Computed values

Sr4Sb2N(100) surface (space group I4/mmm, tetragonal), 10.0 Å thick layer; HISS (remark: doubtful: it includes the strain energy of another functional's geometry); surface energy per unit area: 0.65 J m-2
ordered Sc0.2In0.6Ga0.2N(100) surface (space group Imm2, orthorhombic), 3.4 Å thick layer; HSE06 (remark: doubtful: the cells may differ in a second way, such as a distortion that only some of them made, so their differences needn't come from the stated change); electron affinity: 3.42 eV
TaRu6Al5 (space group C2/m), Au substituting for Ru (next to 7 Al, 6 Ru and 1 Ta), 1 in 18; r2SCAN; lattice parameter a: 4.277 angstrom; unit-cell parameter b: 12.78 angstrom; length of lattice vector c: 6.050 angstrom; ⟨dNN⟩ (dopant site, 14-fold coordination): 2.828 angstrom; relative change in volume per atom: 0.700 %
NbVW2 (space group F-43m, cubic); HSE12; electronic density of states near the Fermi level (within about 0.4 eV): 0.672 states/eV per atom